Computed values

DFT (PBE) run on HfVO4 (space group P21/c) (remark: doubtful: the average over energy may be far from the value at the Fermi level itself, and can even change the other way) finished: spin polarization ratio near the Fermi energy = 98.70 %
DFT (PBE) run on VMoS4 (space group No. 187), on the lattice of MoVSe4 finished: spin polarization ratio near the Fermi energy = -52.59 %, maximum local spin moment = 0.845 μ_B
DFT (PBE) run on V2TiHfO8 (space group No. 35), -1.2% uniaxial strain along [100] (remark: doubtful: the average over energy may be far from the value at the Fermi level itself, and can even change the other way) finished: spin polarization ratio near the Fermi energy = 94.49 %
DFT (PBE) run on vanadium(IV) selenide, nanosheet, +2.4% biaxial strain in its plane (remark: not the ground state) finished: spin polarization ratio near the Fermi energy = 8.95 %, maximum local spin moment = 0.893 μ_B, E_strained − E_unstrained = 6.677 meV per atom, average in-plane stress σ_2D (+ tensile, − compressive) = 1.358 N/m
DFT (PBEsol) run on VTiO4 (space group No. 7), +1.5% biaxial strain in the (010) plane (remark: doubtful: the average over energy may be far from the value at the Fermi level itself, and can even change the other way) finished: spin polarization ratio near the Fermi energy = 83.85 %
DFT-LDA run on FeCo2Ni (space group P4/mmm), +2% uniaxial strain along [100], other dimensions held finished: spin polarization ratio near the Fermi energy = -35.18 %, maximum local spin moment = 2.437 μ_B, E_strained − E_unstrained = 4.106 meV per atom, σ_uniaxial (tensile > 0) = 6.324 GPa
DFT (PBE) run on Fe (space group Fd-3m) finished: spin polarization ratio near the Fermi energy = -31.12 %, maximum local spin moment = 2.931 μ_B [lab value: Fe (γ (fcc)): ordered moment 0.7 μB (for Fe, precipitates in fcc copper, 1.5-4.6 K, neutron diffraction)]
AM05 run on Ru2BaSrO6 (space group No. 225), at 8 GPa finished: spin polarization ratio near the Fermi energy = 5.95 %, maximum local spin moment = 0.525 μ_B
DFT (r2SCAN) run on Zn5Er (space group No. 191) finished: spin polarization ratio near the Fermi energy = -62.20 %, maximum local spin moment = 2.715 μ_B
DFT (PBE) run on HgRu3C (space group No. 221), -3% uniaxial strain along [110], other dimensions held (remark: doubtful) finished: spin polarization ratio near the Fermi energy = -5.38 %, maximum local spin moment = 0.035 μ_B
DFT (PBEsol) run on Ga2Co6Mn3Ge (space group No. 164) (remark: doubtful: the average over energy may be far from the value at the Fermi level itself, and can even change the other way) finished: spin polarization ratio near the Fermi energy = 65.30 %
DFT (PBEsol) run on MnCoP (space group P-62m) (remark: doubtful) finished: spin polarization ratio near the Fermi energy = -20.90 %